{"compound": "MnCoAsBr", "space_group": "P3m1", "system": "at 4 GPa", "method": "PW91", "magnetization M [Bohr magnetons per atom]": 0.6}
{"compound": "IrCo3", "space_group": "Pm-3m", "method": "DFT-PBEsol", "remark": "doubtful", "magnetization M [Bohr magnetons per atom]": 1.0}
{"compound": "Ag3Ti3CrO8", "space_group": "R-3m", "method": "PBE+U", "magnetization M [Bohr magnetons per atom]": 0.2}
{"compound": "Na2H4NiSe2O10", "space_group": "P-1", "system": "(100) biaxial strain, ε = +1%", "method": "r2SCAN0", "magnetization M [Bohr magnetons per atom]": 0.1}
{"compound": "FePtO3", "space_group": "Cmcm", "system": "at 4 GPa", "method": "rev-vdW-DF2", "magnetization M [Bohr magnetons per atom]": 0.8}
{"compound": "Mo3FeN4", "space_group": "P2/m", "method": "LAK", "magnetization M [Bohr magnetons per atom]": 0.4}
{"compound": "SrLaCrO4", "space_group": "P212121", "method": "PBE+U", "magnetization M [Bohr magnetons per atom]": 0.0}
{"compound": "CoNi3", "space_group": "I4/mmm", "system": "[001] axis strained uniaxially by +1%", "method": "DFT-PBEsol", "magnetization M [Bohr magnetons per atom]": 0.9, "experiment": "unstrained Co0.25Ni0.75 (alloy, fcc, Fm-3m): saturation moment per atom = 0.876 μB (298 K)"}
{"compound": "ordered VTa0.5Nb0.5O4", "space_group": "C222", "method": "DFT-PBE", "magnetization M [Bohr magnetons per atom]": 0.3}
{"compound": "Fe6PtO8", "space_group": "C2/m", "method": "DFT-r2SCAN", "magnetization M [Bohr magnetons per atom]": 0.0}
{"compound": "cubic CuRh2O4", "system": "(001) biaxial strain, ε = +0.5%", "method": "revPBE", "magnetization M [Bohr magnetons per atom]": 0.0}
{"compound": "MnCdTe2", "space_group": "R3m", "system": "constrained to the MnHgTe2 lattice", "method": "DFT-PBEsol", "magnetization M [Bohr magnetons per atom]": 1.2}